{"formula": "tetragonal Ca₂MnZnO₆", "sg": "P4/mmm, no. 123", "xc": "GGA-PBEsol", "mean atomic volume [Å³/atom]": 10.8}
{"formula": "tetragonal Sb₂S₂Te", "sg": "I4/mmm, no. 139", "case": "pressurized to 3 GPa", "xc": "PBE+D3(BJ)", "mean atomic volume [Å³/atom]": 23.5}
{"formula": "CoNiCu", "sg": "C2", "case": "-4.5% biaxial strain in the (010) plane", "xc": "AM05", "mean atomic volume [Å³/atom]": 10.1}
{"formula": "orthorhombic LaAu", "sg": "Cmcm, no. 63", "case": "(001) in-plane biaxial strain of +1%", "xc": "PET-OMat-S (machine-learned potential)", "mean atomic volume [Å³/atom]": 28.2}
{"formula": "trigonal PbSi₅Ge₆", "sg": "P3m1, no. 156", "case": "-2% strain applied along the [0001] axis", "xc": "AM05", "mean atomic volume [Å³/atom]": 22.7}
{"formula": "trigonal Al₆P₅As", "sg": "P3m1, no. 156", "xc": "GGA-PBE", "mean atomic volume [Å³/atom]": 21.3}
{"formula": "cubic ordered ZrSe₀.₇₅S₀.₂₅", "sg": "Pm3̄m, no. 221", "xc": "PET-OMat-S (machine-learned potential)", "mean atomic volume [Å³/atom]": 19.9}
{"formula": "tetragonal BiCuSeO", "sg": "P4/nmm, no. 129", "case": "+1.6% strain applied along the [100] axis", "xc": "PET-MAD-S 1.6 (machine-learned potential)", "mean atomic volume [Å³/atom]": 17.5}